## SnTaPt₂Se₈ (P2/m, no. 10)
rVV10 results
near-Fermi-level density of states (DOS, window half-width ≈ 0.4 eV): 0.316 states/eV per atom
Hill shear modulus: 19.28 GPa
modulus of elasticity (Hill average): 49.65 GPa
Poisson's ratio (Voigt–Reuss–Hill average): 0.287

## W₄BC (P2/c, no. 13)
OFR2 results
near-Fermi-level density of states (DOS, window half-width ≈ 0.4 eV): 0.442 states/eV per atom

## MnCo₂Ni₉ (P4/mmm, no. 123), under an applied pressure of 4 GPa
r2SCAN results
remark: doubtful
near-Fermi-level density of states (DOS, window half-width ≈ 0.4 eV): 0.919 states/eV per atom

## CuPdAu₇ (P3̄1m, no. 162)
MS2 results
near-Fermi-level density of states (DOS, window half-width ≈ 0.4 eV): 0.358 states/eV per atom

## MnCuCo₄Sn₂ (P4/mmm, no. 123)
PBEsol results
near-Fermi-level density of states (DOS, window half-width ≈ 0.4 eV): 0.982 states/eV per atom
spin polarization around the Fermi energy: -18.60 %
maximum spin magnetic moment on a single atom: 3.019 μB

## Cr₂OTeCl₂ (Pmmn, no. 59), under an applied pressure of 1 GPa
rVV10 results
near-Fermi-level density of states (DOS, window half-width ≈ 0.4 eV): 0.486 states/eV per atom
spin polarization around the Fermi energy: 85.35 %
maximum spin magnetic moment on a single atom: 2.972 μB

## IrNi₃Ru₆Al₂ (P3m1, no. 156)
TM results
near-Fermi-level density of states (DOS, window half-width ≈ 0.4 eV): 1.240 states/eV per atom

## ordered Hf₀.₆Ti₀.₄Se₁.₈Te₀.₂ (P3m1, no. 156), under an applied pressure of 1.5 GPa
LDA results
near-Fermi-level density of states (DOS, window half-width ≈ 0.4 eV): 0.295 states/eV per atom

## TaWMo2Si2Ge6 (Imm2)
PBEsol results
near-Fermi-level density of states (DOS, window half-width ≈ 0.4 eV): 0.299 states/eV per atom

## CaLa3Pt2Si2 (Cm)
HSE06 results
near-Fermi-level density of states (DOS, window half-width ≈ 0.4 eV): 0.571 states/eV per atom

## Se (Cmme, no. 67), under an applied pressure of 4.5 GPa
HSE06+D3(BJ) results
remark: doubtful: the cell's symmetry or starting geometry may have kept it from a lower structure
near-Fermi-level density of states (DOS, window half-width ≈ 0.4 eV): 0.458 states/eV per atom

## CoNi₄Ru₂Si₄ (P3m1, no. 156), fixed CoNi₄Ru₂Ge₄ cell
PBEsol results
near-Fermi-level density of states (DOS, window half-width ≈ 0.4 eV): 0.811 states/eV per atom

## Ru₅Rh (C2/m, no. 12), (001) in-plane biaxial strain of +2.4%
r2SCAN results
near-Fermi-level density of states (DOS, window half-width ≈ 0.4 eV): 0.916 states/eV per atom
mean in-plane stress σ∥ (positive = tensile): 13.04 GPa

## V2Co4PtGeSi4 (I4mm), at 2.5 GPa
SOGGA results
near-Fermi-level density of states (DOS, window half-width ≈ 0.4 eV): 0.695 states/eV per atom
spin polarization around the Fermi energy: 7.96 %
maximum spin magnetic moment on a single atom: 0.429 μB

## La4Sc4Ge4CN (Cmmm), +2.4% uniaxial strain along [100]
PBEsol results
near-Fermi-level density of states (DOS, window half-width ≈ 0.4 eV): 0.504 states/eV per atom
E_strain: 6.740 meV atom⁻¹
uniaxial tensile stress (negative in compression): 4.181 GPa

## FeSnPb₂O₆ (R3, no. 146)
r2SCAN results
near-Fermi-level density of states (DOS, window half-width ≈ 0.4 eV): 0.215 states/eV per atom
spin polarization around the Fermi energy: 98.85 %
maximum spin magnetic moment on a single atom: 3.458 μB